First-principles data

Within PBEsol (partly with r2SCAN force constants) + T-matrix and Boltzmann transport, Se on C's site in 4H-SiC in P63mc (4H polytype, hexagonal (h) C site, neutral, 1e20 defects/cm³) (remark: the same calculation in r2SCAN missed its lab check; from a small supercell, whose images affect the defect strongly) is found to have a lattice thermal conductivity at 300 K (perpendicular to c) of 159 W/(m K) and a lattice thermal conductivity at 300 K (along c) of 144 W/(m K). Within RPBE//rev-vdW-DF2, the dissociation of adsorbed CH$_{3}$CH$_{2}$CH$_{2}$CH into adsorbed CH$_{3}$CH$_{2}$CH$_{2}$C and H on the Al/Ni-terminated NiAl(110) surface is found to have an activation barrier from the adsorbed reactant of 0.31 eV. Within DFT-r2SCAN, the asymmetric 48.9° grain boundary (1 -4 0)/(-10 -2 7) (Σ51) in L12 Al3Sc is found to have an excess volume per area of 0.58 Å, a shortest Al-Al distance of 2.44 Å, a shortest Al-Sc distance of 2.66 Å and a shortest Sc-Sc distance of 3.24 Å. Mg on Ge's site in diamond-cubic Ge in Fd-3m (in its lowest form at each charge) was studied in DFT-HSE06, where its lowest principal value of the elastic dipole (positive if it expands the crystal) (charge -1, Fermi level at the valence band top) equals 0.7 eV, its middle principal value of the elastic dipole (positive if it expands the crystal) (charge -1, Fermi level at the valence band top) equals 7.3 eV and its highest principal value of the elastic dipole (positive if it expands the crystal) (charge -1, Fermi level at the valence band top) equals 7.3 eV. Within optB88-vdW//rev-vdW-DF2, AlCl3 on the mixed aluminum/rhodium-terminated RhAl (110) surface (remark: the same calculation in rev-vdW-DF2 missed its lab check on binding energies) is found to have a harmonic free energy of adsorption at 10 Pa (200 °C) of -0.69 eV, a harmonic free energy of adsorption at 10 Pa (300 °C) of -0.45 eV and a harmonic free energy of adsorption at 10 Pa (400 °C) of -0.20 eV. the gas-phase dissociative electron attachment e⁻ + TaCl2(OH) → TaCl(OH)⁻ + Cl was studied in B2GP-PLYP-D3(BJ)//ωB97X-D3(BJ) (remark: not checked against measurements; a ground state's spin is unsure), where its thermochemical threshold energy at 0 K equals 3.84 eV. Within HSE06 on r2SCAN geometries, an In atom (bonded to 6 O at 2.08 to 2.30 Å) in amorphous In-Ga-Zn oxide (In:Ga:Zn = 4:1:1) (defect-free, quenched sample 1) (remark: such values missed their lab check, which had only other elements; a learned potential made the glass) is found to have a quadrupole coupling C_Q of ¹¹⁵In of -205 MHz. the reaction CF$_{3}$OO(g) + e⁻ → CF$_{3}$⁻(g) + O$_{2}$(g) (parent molecule: trifluoromethylperoxyl radical) was studied in CCSD(T)//ωB97X-D3(BJ) (remark: not checked against measurements), where its thermochemical threshold energy at 0 K equals -0.09 eV.